Calculated properties

monoclinic O2Zr in P21/c, monoclinic, Cl at the O position next to Ga at the Zr position, charge -1, spin 1/2, on the O site with 3 Zr at a mean 2.09 Å, about C1 symmetry, nucleus: Zr with 7 O at 2.07 to 2.27 Å, 3.18 Å from the atom with the most spin; r2SCAN on HSE06 geometries (remark: hardly checked against measurements for such a metal; this charge is never the stable one; the orbital term is left out, and may be large; the isotropic part lacks core polarization; in a test radical the isotropic part was over 25% off the all-electron value); ⁹¹Zr anisotropic hyperfine coupling constant b (A∥ = a + 2b): -6.36 MHz
ordered Hf0.5Zr0.5O2 in Pc, monoclinic, Sr at the Hf position next to Ta at the Hf position, polar orthorhombic phase, Hf and Zr in alternate (001) planes, charge 0, spin 1/2, about C1 symmetry, nucleus: Zr with 7 O at 2.03 to 2.29 Å, 4.01 Å from the atom with the most spin; HSE06 (remark: this charge is never the stable one; the isotropic part lacks core polarization); ⁹¹Zr anisotropic hyperfine coupling constant b (A∥ = a + 2b): -5.12 MHz